Simulation summary

orthorhombic CuS₂ (copper disulfide) (space group Pnnm), (010) slab by DFT-r2SCAN -> workfunction 5.31 eV
ThSi2N2 (space group P-3m1), (01-11) surface by DFT-r2SCAN -> workfunction 3.08 eV